First-principles data

CuAu$_{4}$Zn$_{2}$Al (space group R$\bar{3}$m) was studied in r2SCAN, where its mean interband ε″ (800–2500 nm) equals 17. CaGaGe (space group C2/m) was studied in r2SCAN, where its mean interband ε″ (800–2500 nm) equals 16. chromium monoarsenide (CrAs) (space group P6$_{3}$/mmc) was studied in r2SCAN, where its mean interband ε″ (800–2500 nm) equals 20. Pd3Ag4Au4 (space group Amm2) was studied in r2SCAN, where its mean interband ε″ (800–2500 nm) equals 34. Within r2SCAN, RbAu2Pb2 (space group C2/m) is found to have a mean interband ε″ (800–2500 nm) of 19. Within r2SCAN, Y3Pt7Ag2 (space group R-3m) is found to have a mean interband ε″ (800–2500 nm) of 48. Within r2SCAN, Zr$_{2}$Ni$_{2}$Rh$_{4}$B (space group I4/mmm) is found to have a mean interband ε″ (800–2500 nm) of 22. Within r2SCAN, CoIr2Pd (space group R-3m) is found to have a mean interband ε″ (800–2500 nm) of 85.